Computed values

B3PW91 predicts that KLuO2 (P63/mmc) (+6.75% shear strain between [1-100] and [11-20]) has a calculated energy band gap of 5.55 eV. HSE06 predicts that BiCuFSr (No. 129) has a calculated energy band gap of 0.00 eV. LDA gives LaO₆PtSb (No. 149) (biaxially strained by -0.8% in the (0001) plane) an atomic volume of 13.3 Å3/atom. LAK predicts that Mo₇Rh (No. 123) (remark: doubtful: it includes the strain energy of another functional's geometry) has an E_form of 0.11 eV per atom. SevenNet-l3i5 (machine-learned potential) gives LiPSr (No. 187) an atomic volume of 22.6 Å3/atom. optB86b-vdW predicts that InPdSn (No. 131) has a calculated energy band gap of 0.00 eV. PBEsol gives Al₃SbSe₂ (No. 71) (pressure: 0.5 GPa) a lowest zone-centre optic mode frequency (negative when imaginary) of 56.57 cm-1. GW (G0W0@HSE06) gives CaCoH₆Na (No. 216) a calculated energy band gap of 4.57 eV. HSEsol gives SbTe₅ (No. 10) a lowest zone-centre optic mode frequency (negative when imaginary) of -57.58 cm-1. PBEsol gives CNi₂Si₂Y₂ (No. 12) (pressure: 1.5 GPa) a density of electronic states g(E) within roughly 0.2 eV on either side of the Fermi level of 0.689 states/eV per atom. LDA gives Fe₂Si (No. 164) (biaxially strained by -0.5% in the (0001) plane) an atomic volume of 10.1 Å3/atom. AM05 gives CoSi₂Zr (No. 166) a bulk resistivity × MFP, basal plane of 9.555 10⁻¹⁶ Ω m² and a product of resistivity and electron mean free path along the c direction of 17.23 10⁻¹⁶ Ω m². HSE06 gives InGa7As8 (R3m) (on the lattice of InGa7P8) a calculated energy band gap of 1.47 eV. RPA@PBEsol gives MoS₃SeV (No. 156) (remark: doubtful: it includes the strain energy of another functional's geometry) an E_form of -0.95 eV per atom. LDA predicts that Al₂LaSiSn (No. 156) has an atomic volume of 23.4 Å3/atom. LDA gives Na2PbI4 (Cmmm) (+1.2% biaxial strain in the (001) plane) a calculated energy band gap of 2.71 eV. vdW-DF-C09 predicts that NaSeTeY (No. 160) has a bulk modulus K of 41 GPa. PBEsol gives Ga₅In₂N₆Sb (No. 160) an E_form of -0.22 eV per atom. PBEsol predicts that NTa (No. 109) (biaxially strained by +0.8% in the (001) plane) has a calculated energy band gap of 0.59 eV. In the lab, unstrained NTa (ε, hexagonal B35) shows a band gap of 0 eV (a metal, no gap). PBEsol gives AuIn₂Pd (No. 164) a bulk modulus K of 100 GPa. LDA gives BaMnNiAs2 (F222) a magnetic moment of 0.51 μB/atom. PBEsol predicts that AsBaPd (No. 187) (with the lattice vectors of LiBaAs) has a density of electronic states g(E) within roughly 0.2 eV on either side of the Fermi level of 0.790 states/eV per atom, a mean magnitude of the group velocity on the Fermi surface of 3.474 10⁵ m/s, an isotropic shear modulus μ (Hill approximation) of 23.86 GPa, a Young's modulus (Voigt–Reuss–Hill average) of 62.32 GPa, a stiffness matrix element C11 of 94.55 GPa and a stiffness matrix element C12 of 45.74 GPa. r2SCAN gives C₂Ti₃ (No. 160) an atomic volume of 12.1 Å3/atom. BEEF-vdW gives LiS₈ (No. 12) a density of electronic states g(E) within roughly 0.4 eV on either side of the Fermi level of 0.300 states/eV per atom.